Computed values

With r2SCAN, we obtain for monoclinic MnWB₄ [P2₁/m, monoclinic] a net magnetization of 0.44 Bohr magnetons per atom. Calculations on a neutral Zn antisite on the Cd site (next to 3 S and 1 Te) in monoclinic Cd₂Zn₂S₃Te [Pm, monoclinic] (32-atom cell) with r2SCAN yield an average outward relaxation of the first-neighbor shell around the defect of -0.162 angstrom and a maximum atomic displacement in the host lattice of 0.167 angstrom. Calculations on orthorhombic Y₄Ni₃PdAs₄ [Pmm2, orthorhombic] with r2SCAN yield a theoretical energy gap of 0.00 eV. Calculations on monoclinic Co₃CuAl [P2/m, monoclinic] with PBEsol yield an E_f of 0.04 eV atom⁻¹. With r2SCAN+rVV10, we obtain for Cd substituting for Zn (next to 3 Hf, 8 Ni and 3 Zn) in HfNi3Zn2 [P-3m1] (1 in 12) a DOS near EF (about ±0.4 eV) of 0.572 states/eV per atom. Calculations on the (10-10) surface of Ba2MgAu6Al [R-3m] (7.9 Å film) with LDA yield a theoretical energy gap of 0.00 eV. Calculations on monoclinic ScTi₇Ni₄ [Cm, monoclinic] (far pair) with HSE06 (remark: doubtful: it includes the strain energy of another functional's geometry) yield a binding energy Eb of the defect pair (negative for attraction) of -0.183 eV. With PBEsol+DMFT, we obtain for the (100) surface of LaCoSb2 [P4/nmm] (10.9 Å film) a max. long-lived d moment (PM state) of 0.668 μB, a max. d-shell μ_inst of 1.491 μB and a quasi-particle mass in units of the bare band mass of 1.773.